DFT results

At the PBE+D3(BJ) level, PtMoSe₂Te₂ [P3m1] shows a ΔHf of -0.18 eV/atom. According to DFT (PBE), PbAs₂Sb₂O₉ [I4/mmm] has a ΔHf of -1.07 eV/atom. At the DFT (PBE) level, Pb2Zn5STe6 [R3m] shows a ΔHf of -0.38 eV/atom. According to DFT (PBE), Y₂HfGeO₇ [Cm] (remark: doubtful: it includes the strain energy of another functional's geometry) has a ΔHf of -3.05 eV/atom. At the MACE-MPA-0 (machine-learned potential) level, SrSc₂NbO₆ [R32] shows a ΔHf of -3.05 eV/atom. At the PBE+U level, CsHgNiF₆ [Imma] shows a ΔHf of -2.16 eV/atom. At the MACE-MPA-0+D3(BJ) (machine-learned potential) level, A-lanthanum(III) oxide shows a ΔHf of -3.68 eV/atom. When it is measured, the formation enthalpy is -1793.7 kJ/mol (A-type, 298 K). At the DFT (PBE) level, HfS [P63mc] shows a ΔHf of -1.00 eV/atom. According to DFT (PBEsol), IrCo2Ni [P21/m] has a ΔHf of 0.04 eV/atom. At the PBE+D3 level, InAuO [Cmme] (remark: doubtful: it relaxed to a cell whose proportions differ from the given one's by over 8%) shows a ΔHf of -0.27 eV/atom. At the SevenNet-l3i5 (machine-learned potential) level, Ga₃AlAs₄ [Pmm2] shows a ΔHf of -0.39 eV/atom. According to TPSS, Fe₃TlTe₃ [P6₃/m] (remark: doubtful: it includes the strain energy of another functional's geometry) has a ΔHf of -0.12 eV/atom. At the vdW-DF level, MnFeNi [Cm] (remark: doubtful: it includes the strain energy of another functional's geometry) shows a ΔHf of 0.07 eV/atom. According to PET-OMat-S (machine-learned potential), HfZrTi₂Ge₂Si₆ [C2] has a ΔHf of -0.47 eV/atom. According to PBE+D3(BJ), VMoS2Te2 [P3m1] has a ΔHf of -0.60 eV/atom. According to RPBE, InCuO [C2/c] (remark: doubtful: it includes the strain energy of another functional's geometry) has a ΔHf of -0.34 eV/atom.